Computed values

Crystal  Symmetry  System  Functional  Calculated energy band gap [eV]  measured
tetragonal SiPd₂  #139  -  SCAN+rVV10  0.00  SiPd2 (P-62m): band gap = 0 eV (a metal, no gap)
D03-ordered triiron aluminide  -  -3.6% uniaxial deformation along [111]  r²SCAN  0.00  unstrained Fe3Al (Fm-3m): band gap = 0 eV (metallic, no gap)